Formula & System & Theory & Result \\
\hline
the first intermediate in the aqueous cleavage of the Ga-As bond of Ga(OH)2(H2O)-AsH2 (a cluster model of GaAs) by H3PO4 & 6 further explicit waters, etchant at 1 mol/L, a path on which the metal first binds the new group; at this point: with the bond whole and a new group other than water on the metal & ωB97M-V/SMD//B3LYP-D4 & Ga–As(leaving group) Wiberg bond index 0.99; intrinsic atomic orbital partial charge on the central gallium atom 1.06 e; partial charge on the leaving arsenic from intrinsic atomic orbital analysis -0.10 e \\
third transition state in the aqueous oxidation of the Ga-As bond of Ga(OH)2(H2O)-AsH2 (a cluster model of GaAs) by Br2 & 3 further explicit waters, etchant at 1 mol/L, multistep oxidation; at this point: Ga-Br forms, Ga-As breaks and As-Br breaks & ωB97M-V/SMD//B3LYP-D4 & Ga–As(leaving group) Wiberg bond index 0.49; intrinsic atomic orbital partial charge on the central gallium atom 1.11 e; partial charge on the leaving arsenic from intrinsic atomic orbital analysis 0.47 e; Wiberg bond index of the forming Ga–Br bond 0.48 \\
first transition state for Ga–As bond cleavage in Ga(OH)$_{2}$(H$_{2}$O)-AsH$_{2}$ (GaAs cluster model) by HF in water & 3 further explicit waters, etchant at 1 mol/L, a path on which the metal first binds the new group; at this point: Ga-F forms & ωB97M-V/SMD//B3LYP-D4 & Ga–As(leaving group) Wiberg bond index 0.99; intrinsic atomic orbital partial charge on the central gallium atom 1.06 e; partial charge on the leaving arsenic from intrinsic atomic orbital analysis -0.10 e; Wiberg bond index of the forming Ga–F bond 0.20 \\
intermediate in the aqueous cleavage of the Ga-As bond of Ga(OH)2(H2O)-AsH2 (a cluster model of GaAs) by acid hydrolysis with H3O⁺ & 6 further explicit waters, etchant at 1 mol/L, hydrolysis; at this point: with the bond whole and no new group other than water on the metal & ωB97M-V/SMD//B3LYP-D4 & Ga–As(leaving group) Wiberg bond index 0.48; intrinsic atomic orbital partial charge on the central gallium atom 1.23 e; partial charge on the leaving arsenic from intrinsic atomic orbital analysis 0.31 e \\